First-principles data

formula	symmetry	case	theory	remark	result	experiment
Mg5Ag4Cu	P4/mmm, No. 123	(1 1 0) face, 9.1 Å film	PBEsol	-	E_surf 1.01 J/m2	-
TiTa3W2N6	P3m1	neutral W vacancy (site 1 of 2), 48-atom cell, from the pure elements	N12	doubtful: it includes the strain energy of another functional's geometry	defect formation enthalpy ΔHf -1.22 eV	-
copper diselenide (CuSe2)	P6_3/mmc, No. 194	(0001) face, 9.7 Å film	HSE06	-	D(E) averaged from about 0.2 eV below to about 0.2 eV above EF 0.554 states/eV per atom	-
Sr5Ta2Sb2O15	P3m1, No. 156	-	LAK	doubtful: it includes the strain energy of another functional's geometry	mixing energy relative to Sr5Ta4O15 and Sr5Sb4O15 in the P-3m1 structure -13.40 meV/atom	-
rock-salt stannous telluride	-	Re incorporated on the Sn sublattice, 1 in 16	r2SCAN	doubtful	total magnetic moment per cell 1 Bohr magnetons	-
Ag2GeO3	Cmc21	-	HSE06	doubtful: it relaxed to a cell whose proportions differ from the given one's by over 8%	atomic volume 15.1 A^3/atom	-
cubic V4GaS8	-	(0 0 1) face, 4.8 Å film	PBEsol	-	workfunction 5.22 eV	-
PtNb2Te6	C2/m, No. 12	two-dimensional crystal, 1 layer	rVV10	-	E_form -0.22 eV atom⁻¹	-
Ag3Sn	Imm2	(100) surface, 7.8 Å film	PBEsol	-	workfunction 4.13 eV	-
Cs2LiBi	Cmcm, No. 63	-	r2SCAN	-	length of lattice vector a 11.89 Å; b 9.014 Å; lattice constant c 6.883 Å	-
Mg5AgIn4	P4/mmm, No. 123	(1 1 0) face, 9.2 Å film	PBEsol	-	D(E) averaged from about 0.2 eV below to about 0.2 eV above EF 0.430 states/eV per atom	-
Sr3MnN3	P6_3/m, No. 176	B incorporated on the N sublattice, 1 in 12	WC	-	D(E) averaged from about 0.4 eV below to about 0.4 eV above EF 0.429 states/eV per atom; spin polarisation near the Fermi level 50.47 %; total magnetic moment per cell 4.453 Bohr magnetons; largest atomic spin magnetic moment 1.362 Bohr magnetons	-
Pt2AuZn7	P3m1, No. 156	-	vdW-DF3-opt1	-	D(E) averaged from about 0.2 eV below to about 0.2 eV above EF 0.293 states/eV per atom	-
Sc2HfZr4Ti	P4/mmm	-	r2SCAN+D3(BJ)-ATM	-	D(E) averaged from about 0.4 eV below to about 0.4 eV above EF 1.385 states/eV per atom	-
Ga4AlSb5	I-4m2, No. 119	-	LDA	doubtful: the gap is so narrow that the bands may be crossed or inverted	calculated E_gap 0.10 eV	Al0.2Ga0.8Sb (alloy, F-43m): band gap = 0.94 eV (300 K, cast ingot, p-type 8.6e17 to 2.8e18 cm-3, optical)
TaPdZn2	P4/mmm, No. 123	-	PBEsol	without LO-TO splitting	highest Γ-point phonon frequency 222 cm^-1	-